DFT results

* ZrPS (Immm): r2SCAN electrons per atom (filled shells, Zr 4d) 2.8, electrons per atom (filled shells, P 3p) 3.6, band centre from the Fermi level (filled shells, P 3p) -2.94 eV, electrons per atom (filled shells, S 3p) 4.6, band centre from the Fermi level (filled shells, S 3p) -3.29 eV
* YSc2Mg (P4/mmm): r2SCAN electrons per atom (filled shells, Y 4d) 2.3, band centre from the Fermi level (filled shells, Y 4d) -0.86 eV, electrons per atom (filled shells, Sc 3d) 1.9, band centre from the Fermi level (filled shells, Sc 3d) -0.80 eV
* Pb₃OSeS (No. 11): r2SCAN+rVV10 electrons per atom (filled shells, Se 4p) 4.6, band centre from the valence band top (filled shells, Se 4p) -1.92 eV, electrons per atom (filled shells, S 3p) 4.6, band centre from the valence band top (filled shells, S 3p) -2.53 eV
* Th$_{2}$Pt$_{3}$CuAl$_{4}$ (P-4m2): r2SCAN electrons per atom (filled shells, Th 6d) 2.8, band centre from the Fermi level (filled shells, Th 6d) -2.54 eV, electrons per atom (filled shells, Th 5f) 0.5, band centre from the Fermi level (filled shells, Th 5f) -1.94 eV, electrons per atom (filled shells, Pt 5d) 9.0, band centre from the Fermi level (filled shells, Pt 5d) -3.97 eV
* NiCo$_{3}$Cr$_{8}$S$_{16}$ (R3m): r2SCAN electrons per atom (filled shells, S 3p) 4.7, band centre from the valence band top (filled shells, S 3p) -3.29 eV
* YbNiH$_{3}$ (Pm-3m): r2SCAN electrons per atom (filled shells, H 1s) 1.1, band centre from the Fermi level (filled shells, H 1s) -6.61 eV
* face-centered cubic krypton: r2SCAN+rVV10 electrons per atom (filled shells, Kr 4p) 6.0, band centre from the valence band top (filled shells, Kr 4p) -0.66 eV
* SmOs$_{2}$Si$_{2}$ (I4/mmm): r2SCAN electrons per atom (filled shells, Sm 5d) 2.1, band centre from the Fermi level (filled shells, Sm 5d) -2.86 eV, electrons per atom (filled shells, Os 5d) 7.2, band centre from the Fermi level (filled shells, Os 5d) -2.65 eV, electrons per atom (filled shells, Si 3p) 2.8, band centre from the Fermi level (filled shells, Si 3p) -3.89 eV
* Zr$_{2}$CuGa$_{3}$ (Fmmm): r2SCAN electrons per atom (filled shells, Zr 4d) 3.2, band centre from the Fermi level (filled shells, Zr 4d) -2.20 eV, electrons per atom (filled shells, Cu 3d) 9.7, band centre from the Fermi level (filled shells, Cu 3d) -3.47 eV, electrons per atom (filled shells, Ga 4s) 1.0, band centre from the Fermi level (filled shells, Ga 4s) -7.39 eV
* Ca$_{4}$AuSnN$_{2}$ (Amm2): r2SCAN electrons per atom (filled shells, N 2p) 4.8, band centre from the Fermi level (filled shells, N 2p) -1.46 eV
* Au4SiP8 (I41/a): r2SCAN electrons per atom (filled shells, Au 5d) 9.6, band centre from the valence band top (filled shells, Au 5d) -4.46 eV, electrons per atom (filled shells, Si 3p) 2.5, band centre from the valence band top (filled shells, Si 3p) -5.80 eV, electrons per atom (filled shells, P 3p) 3.6, band centre from the valence band top (filled shells, P 3p) -4.74 eV
* La$_{6}$NiGe$_{2}$ (P-62m): r2SCAN electrons per atom (filled shells, La 5d) 2.3, band centre from the Fermi level (filled shells, La 5d) -1.54 eV, electrons per atom (filled shells, La 4f) 0.2, band centre from the Fermi level (filled shells, La 4f) -1.22 eV, electrons per atom (filled shells, Ni 3d) 8.8, band centre from the Fermi level (filled shells, Ni 3d) -1.97 eV
* Ag6InGa12 (R-3m): r2SCAN electrons per atom (filled shells, Ag 4d) 9.7, band centre from the Fermi level (filled shells, Ag 4d) -5.57 eV, electrons per atom (filled shells, In 5s) 1.0, band centre from the Fermi level (filled shells, In 5s) -5.71 eV, electrons per atom (filled shells, In 5p) 1.9, band centre from the Fermi level (filled shells, In 5p) -3.62 eV
* RaInP (Pnma): r2SCAN+rVV10 electrons per atom (filled shells, In 5s) 1.2, band centre from the Fermi level (filled shells, In 5s) -6.29 eV, electrons per atom (filled shells, In 5p) 2.1, electrons per atom (filled shells, P 3p) 4.4, band centre from the Fermi level (filled shells, P 3p) -2.53 eV
* FrRb2HgF6 (P21/c): r2SCAN electrons per atom (filled shells, Rb 4p) 6.0, band centre from the valence band top (filled shells, Rb 4p) -8.23 eV, electrons per atom (filled shells, Hg 5d) 9.5, band centre from the valence band top (filled shells, Hg 5d) -5.10 eV, electrons per atom (filled shells, F 2p) 5.7, band centre from the valence band top (filled shells, F 2p) -2.10 eV
* Y$_{9}$In$_{3}$N$_{2}$ (P-3m1): r2SCAN electrons per atom (filled shells, N 2p) 4.1, band centre from the Fermi level (filled shells, N 2p) -4.20 eV
* Fe$_{2}$Co$_{5}$SiB$_{2}$ (P4/mbm): r2SCAN electrons per atom (filled shells, Fe 3d) 6.5, band centre from the Fermi level (filled shells, Fe 3d) -3.73 eV, electrons per atom (filled shells, Co 3d) 7.9, band centre from the Fermi level (filled shells, Co 3d) -2.56 eV, electrons per atom (filled shells, Si 3p) 3.1, band centre from the Fermi level (filled shells, Si 3p) -4.94 eV
* LaPd$_{4}$CuZn$_{2}$ (R-3m): r2SCAN electrons per atom (filled shells, Cu 3d) 9.8, band centre from the Fermi level (filled shells, Cu 3d) -2.56 eV, electrons per atom (filled shells, Zn 3d) 10, band centre from the Fermi level (filled shells, Zn 3d) -7.33 eV
* RhZnIn (Cmcm): r2SCAN electrons per atom (filled shells, In 5p) 2.3, band centre from the Fermi level (filled shells, In 5p) -3.43 eV
* Zr$_{5}$Pb$_{3}$Te (P6$_{3}$/mcm): r2SCAN electrons per atom (filled shells, Te 5s) 1.6, band centre from the Fermi level (filled shells, Te 5s) -13.24 eV, electrons per atom (filled shells, Te 5p) 4.2, band centre from the Fermi level (filled shells, Te 5p) -4.98 eV
* BiHgTeI (P3m1): r2SCAN+rVV10 electrons per atom (filled shells, Bi 6s) 2.0, band centre from the valence band top (filled shells, Bi 6s) -10.65 eV, electrons per atom (filled shells, Bi 6p) 2.5, electrons per atom (filled shells, Hg 5d) 10, band centre from the valence band top (filled shells, Hg 5d) -5.10 eV, electrons per atom (filled shells, Te 5s) 1.9
* Er2Te4SO14 (P-1): r2SCAN electrons per atom (filled shells, S 3p) 1.2, band centre from the valence band top (filled shells, S 3p) -6.27 eV, electrons per atom (filled shells, O 2p) 4.9, band centre from the valence band top (filled shells, O 2p) -2.62 eV
* Mn$_{2}$PuSe$_{4}$ (Cmcm): r2SCAN electrons per atom (filled shells, Mn 3d) 5.3, band centre from the Fermi level (filled shells, Mn 3d) -3.52 eV, electrons per atom (filled shells, Pu 6d) 2.1, electrons per atom (filled shells, Pu 5f) 5.3, band centre from the Fermi level (filled shells, Pu 5f) -1.07 eV, electrons per atom (filled shells, Se 4p) 4.7
* La$_{4}$Al$_{3}$Si (Pmm2): r2SCAN electrons per atom (filled shells, Si 3p) 3.0, band centre from the Fermi level (filled shells, Si 3p) -2.12 eV